DFT results

## Rh4Zn3Ge [P4/mmm]
r2SCAN results
ε″ (interband, 0.5 eV): 16
ε″ (interband, 0.75 eV): 15
ε″ (interband, 1 eV): 17
ε″ (interband, 1.25 eV): 16
ε″ (interband, 1.5 eV): 17
ε″ (interband, 2 eV): 17

## YSc₅Pt₆ [No. 65]
r2SCAN results
ε″ (interband, 0.5 eV): 20
ε″ (interband, 0.75 eV): 7.0
ε″ (interband, 1 eV): 7.1
ε″ (interband, 1.25 eV): 14
ε″ (interband, 1.5 eV): 8.8
ε″ (interband, 2 eV): 7.8

## La₂Cu₅Zn₁₂ [No. 166]
r2SCAN results
ε″ (interband, 0.5 eV): 150
ε″ (interband, 0.75 eV): 82
ε″ (interband, 1 eV): 53
ε″ (interband, 1.25 eV): 31
ε″ (interband, 1.5 eV): 22
ε″ (interband, 2 eV): 17

## TaNbIrPd [No. 47]
r2SCAN results
ε″ (interband, 3 eV): 17
ε″ (interband, 5 eV): 12

## Au₆In₂Ga [No. 164]
r2SCAN results
ε″ (interband, 0.5 eV): 45
ε″ (interband, 0.75 eV): 47
ε″ (interband, 1 eV): 42
ε″ (interband, 1.25 eV): 32
ε″ (interband, 1.5 eV): 24
ε″ (interband, 2 eV): 11

## V₄W₅ [No. 12]
r2SCAN results
ε″ (interband, 0.5 eV): 92
ε″ (interband, 0.75 eV): 48
ε″ (interband, 1 eV): 35
ε″ (interband, 1.25 eV): 30
ε″ (interband, 1.5 eV): 29
ε″ (interband, 2 eV): 25

## W₃Al₄Ge₂ [No. 5]
r2SCAN results
ε″ (interband, 0.5 eV): 25
ε″ (interband, 0.75 eV): 15
ε″ (interband, 1 eV): 18
ε″ (interband, 1.25 eV): 20
ε″ (interband, 1.5 eV): 17
ε″ (interband, 2 eV): 17

## NiPdZn₂ [No. 225]
r2SCAN results
ε″ (interband, 0.5 eV): 39
ε″ (interband, 0.75 eV): 24
ε″ (interband, 1 eV): 16
ε″ (interband, 1.25 eV): 15
ε″ (interband, 1.5 eV): 15
ε″ (interband, 2 eV): 12

## WCuAl2 [Cmmm]
r2SCAN results
ε″ (interband, 3 eV): 14
ε″ (interband, 5 eV): 10

## Y₂AgAu₄Al₃ [No. 115]
r2SCAN results
ε″ (interband, 3 eV): 7.7
ε″ (interband, 5 eV): 7.2

## LaCu2Zn3 [P6/mmm]
r2SCAN results
ε″ (interband, 0.5 eV): 64
ε″ (interband, 0.75 eV): 60
ε″ (interband, 1 eV): 42
ε″ (interband, 1.25 eV): 27
ε″ (interband, 1.5 eV): 22
ε″ (interband, 2 eV): 13

## YCuAuSi₂ [No. 119]
r2SCAN results
ε″ (interband, 0.5 eV): 1.2
ε″ (interband, 0.75 eV): 42
ε″ (interband, 1 eV): 27
ε″ (interband, 1.25 eV): 23
ε″ (interband, 1.5 eV): 24
ε″ (interband, 2 eV): 16

## La₃Rh₂Sn₄ [No. 12]
r2SCAN results
ε″ (interband, 0.5 eV): 44
ε″ (interband, 0.75 eV): 34
ε″ (interband, 1 eV): 26
ε″ (interband, 1.25 eV): 23
ε″ (interband, 1.5 eV): 21
ε″ (interband, 2 eV): 16

## ScSn [Cmcm]
r2SCAN results
ε″ (interband, 0.5 eV): 24
ε″ (interband, 0.75 eV): 24
ε″ (interband, 1 eV): 22
ε″ (interband, 1.25 eV): 18
ε″ (interband, 1.5 eV): 15
ε″ (interband, 2 eV): 14

## Sr8PtN4 [R-3m]
r2SCAN+rVV10 results
ε″ (interband, 0.5 eV): 12
ε″ (interband, 0.75 eV): 7.5
ε″ (interband, 1 eV): 5.5
ε″ (interband, 1.25 eV): 4.3
ε″ (interband, 1.5 eV): 3.9
ε″ (interband, 2 eV): 5.9

## Sc₂ZnSb [No. 38]
r2SCAN results
ε″ (interband, 3 eV): 12
ε″ (interband, 5 eV): 11

## Sr₂Pt₆AlB [No. 166]
r2SCAN results
ε″ (interband, 3 eV): 13
ε″ (interband, 5 eV): 5.5

## Pd₆Si [No. 63]
r2SCAN results
ε″ (interband, 0.5 eV): 88
ε″ (interband, 0.75 eV): 62
ε″ (interband, 1 eV): 44
ε″ (interband, 1.25 eV): 37
ε″ (interband, 1.5 eV): 30
ε″ (interband, 2 eV): 20

## RhCuAl₂ [No. 123]
r2SCAN results
ε″ (interband, 3 eV): 11
ε″ (interband, 5 eV): 7.7

## CaAgGe₂ [No. 11]
r2SCAN results
ε″ (interband, 0.5 eV): 27
ε″ (interband, 0.75 eV): 23
ε″ (interband, 1 eV): 19
ε″ (interband, 1.25 eV): 16
ε″ (interband, 1.5 eV): 15
ε″ (interband, 2 eV): 13

## HfZrCSb [No. 186]
r2SCAN results
ε″ (interband, 3 eV): 12
ε″ (interband, 5 eV): 12

## TiCrMnIr [No. 216]
r2SCAN results
ε″ (interband, 3 eV): 19
ε″ (interband, 5 eV): 13

## Au4Zn3 [R-3m]
r2SCAN results
ε″ (interband, 0.5 eV): 96
ε″ (interband, 0.75 eV): 77
ε″ (interband, 1 eV): 42
ε″ (interband, 1.25 eV): 20
ε″ (interband, 1.5 eV): 11
ε″ (interband, 2 eV): 5.6

## BaPd₃O₄ [No. 223]
r2SCAN results
ε″ (interband, 3 eV): 6.2
ε″ (interband, 5 eV): 4.7

## FeNi₂AuN [No. 123]
r2SCAN results
ε″ (interband, 3 eV): 12
ε″ (interband, 5 eV): 9.4

## BaMg4Sn3 [P4/mmm]
r2SCAN results
ε″ (interband, 3 eV): 21
ε″ (interband, 5 eV): 4.2

## Li₂Ag₂Al [No. 12]
r2SCAN results
ε″ (interband, 0.5 eV): 28
ε″ (interband, 0.75 eV): 14
ε″ (interband, 1 eV): 8.5
ε″ (interband, 1.25 eV): 6.8
ε″ (interband, 1.5 eV): 6.6
ε″ (interband, 2 eV): 6.0

## BiAuSe [No. 156]
r2SCAN+rVV10 results
ε″ (interband, 0.5 eV): 7.6
ε″ (interband, 0.75 eV): 34
ε″ (interband, 1 eV): 61
ε″ (interband, 1.25 eV): 79
ε″ (interband, 1.5 eV): 92
ε″ (interband, 2 eV): 38

## HfNi₃Pt₄ [No. 139]
r2SCAN results
ε″ (interband, 0.5 eV): 88
ε″ (interband, 0.75 eV): 76
ε″ (interband, 1 eV): 66
ε″ (interband, 1.25 eV): 41
ε″ (interband, 1.5 eV): 30
ε″ (interband, 2 eV): 21

## Y₆C₂PS₃ [No. 12]
r2SCAN results
ε″ (interband, 0.5 eV): 3.6
ε″ (interband, 0.75 eV): 0.91
ε″ (interband, 1 eV): 0.32
ε″ (interband, 1.25 eV): 0.14
ε″ (interband, 1.5 eV): 0.49
ε″ (interband, 2 eV): 5.3

## Pu₂N₂Te [No. 139]
r2SCAN results
ε″ (interband, 3 eV): 7.5
ε″ (interband, 5 eV): 7.4

## MgAg₁₂In₃ [No. 123]
r2SCAN results
ε″ (interband, 0.5 eV): 86
ε″ (interband, 0.75 eV): 31
ε″ (interband, 1 eV): 14
ε″ (interband, 1.25 eV): 11
ε″ (interband, 1.5 eV): 11
ε″ (interband, 2 eV): 5.2